Simulation summary

amorphous tin zinc oxide (Sn:Zn = 1:2 in atomic ratio) with interstitial hydrogen, 154-atom sample no. 3, Fermi level at the conduction band minimum, against ½H2 by DD-PBE0 (remark: a learned potential made the glass; not checked against measurements) -> defect formation energy at the lowest-energy site, q = +1 -0.64 eV, minimum E_form over sites (q = -1, non-hydride structures omitted at q = -1) 0.18 eV
interstitial hydrogen in amorphous indium aluminum zinc oxide (In:Al:Zn = 3:1:2), 154-atom sample no. 2, Fermi level at the conduction band minimum, against ½H2 by DD-PBE0 (remark: a learned potential made the glass; not checked against measurements) -> defect formation energy at the lowest-energy site, q = +1 -0.87 eV, minimum E_form over sites (q = -1, non-hydride structures omitted at q = -1) 0.21 eV